Computed values

We ran ωB97M-V/SMD//B3LYP-D4 on the first intermediate in the aqueous cleavage of the B-F bond of [B(OH)3-F]⁻ by water (helped by HF) (3 further explicit waters, etchant at 1 mol/L, dissociative path; at this point: with the bond broken and nothing in its place) and found that its IAO-derived charge of the boron center is 0.96 e and its leaving-fluorine IAO charge is -0.61 e.